DFT results

| compound | case | functional | total spin population on the C atoms [electrons] | total spin population on the Fe atoms [electrons] | total spin population on the Si atoms [electrons] |
|---|---|---|---|---|---|
| 4H-SiC | Fe interstitial defect (Fe_i), 4H structure, spin-3/2 center with net charge +1 and roughly trigonal (C_3v) symmetry | DD-PBE0 on HSE06 geometries | 0.32 | 2.50 | 0.17 |